Calculated properties

[r2SCAN+D3(BJ)-ATM] β-Nb2N, +2.4% biaxial strain in the (0001) plane: DOS within ~0.2 eV of EF = 0.381 states/eV per atom
[r2SCAN meta-GGA] Hg2PBr [No. 166]: DOS within ~0.2 eV of EF = 0.293 states/eV per atom, Fermi velocity averaged over the Fermi surface = 6.611 10⁵ m/s
[PBE+D3(BJ)] TaVS5 [Pmm2], +2.25% shear strain between [100] and [010]: DOS within ~0.2 eV of EF = 0.269 states/eV per atom, strain energy = 0.731 meV per atom, shear stress = 0.435 GPa
[DFT (PBEsol)] BaSrCuO3 [Imm2], -2.25% biaxial strain in the (001) plane: DOS within ~0.2 eV of EF = 0.122 states/eV per atom, strain energy = 9.704 meV per atom, average of the two in-plane principal stresses (tension taken as positive) = -4.439 GPa
[WC] BaPd2Bi2 [No. 123]: DOS within ~0.2 eV of EF = 0.478 states/eV per atom
[DFT (PBE)] PtNiSi2 [Pmc21], -2.4% biaxial strain in the (100) plane, other dimensions held: DOS within ~0.2 eV of EF = 0.224 states/eV per atom, average of the two in-plane principal stresses (tension taken as positive) = -10.26 GPa
[revPBE] GeSiCSn [Pmm2], at 1.5 GPa: DOS within ~0.2 eV of EF = 0.249 states/eV per atom, Fermi velocity averaged over the Fermi surface = 8.771 10⁵ m/s
[DFT (PBEsol)] AgIn [No. 12], +3% biaxial strain in the (001) plane, other dimensions held: DOS within ~0.2 eV of EF = 0.341 states/eV per atom, Fermi velocity averaged over the Fermi surface = 11.60 10⁵ m/s, strain energy = 15.36 meV per atom, average of the two in-plane principal stresses (tension taken as positive) = 3.678 GPa
[r2SCAN meta-GGA] ThBiSe [P4/nmm]: DOS within ~0.2 eV of EF = 0.418 states/eV per atom
[PW91] LaPd [No. 63]: DOS within ~0.2 eV of EF = 0.753 states/eV per atom, Fermi velocity averaged over the Fermi surface = 4.952 10⁵ m/s
[DFT (PBEsol)] B2 TiRu [No. 221]: DOS within ~0.2 eV of EF = 0.269 states/eV per atom
[DFT (PBE)] anti-CdI2-type CTa2: DOS within ~0.2 eV of EF = 0.237 states/eV per atom, Fermi velocity averaged over the Fermi surface = 4.484 10⁵ m/s